Computed values

- CdHgSeTe (I2$_{1}$2$_{1}$2$_{1}$): PET-MAD-S 1.6+D3(BJ) (machine-learned potential) bulk elastic modulus 44 GPa
- TiIrCuAl (F$\bar{4}$3m): GGA-PBEsol bulk elastic modulus 195 GPa